DFT results

Formula & System & Theory & Effective coordination number of O & Average bond length l$_{av}$ of O [Å] \\
\hline
cubic rocksalt (B1) ZnO with lithium and yttrium substituting 16.7% and 16.7% of the cations, respectively & fully relaxed, single Zn$_{32}$Li$_{8}$Y$_{8}$O$_{48}$ SQS & r2SCAN+rVV10 & 5.6 & 2.156 \\